(10-10)-oriented Al1 Co2 Si2 surface (space group P-3m1), Al termination above CoSi and, on the other side, CoSi termination above CoSi | r2SCAN | surface energy γ̄ (mean of top and bottom surfaces): 1.94 J/m2 | isotropic part of the mean tensile surface stress: 2.2 N/m
Cu2 Hg1 In2 S5 (space group Cm), Hg vacancy (V(Hg)), in the growth that favours it most | r2SCAN with HSE06 band edges (remark: further charges may be stable) | E_form at the VBM (q = -1): 1.20 eV | E_form at the VBM (q = -2): 1.90 eV
Hf0.762Cr0.238Se2 (space group P-3m1), random alloy | r2SCAN+rVV10 | ΔH_mix: 22.3 meV per atom | symmetric Margules parameter W: 0.369 eV per shared site | net spin magnetization: 0.21 μB/atom | density ρ: 7.07 g/cm³ | unit-cell volume increase over the Vegard value: 0.1 %
palladium silicide (space group Pnma), neutral Si vacancy (V(Si)), Si-rich | r2SCAN | formation energy without structural relaxation: 2.05 eV | change in net magnetisation: 0.0 Bohr magnetons